Calculated properties

Compound	Space group	Method	Result
Te2 Y3	Pnma	r2SCAN	magnetization M 0.00 μ_B/atom
LiClO4·3H2O	P63mc	r²SCAN+rVV10	shear modulus 15 GPa; Young's modulus 37 GPa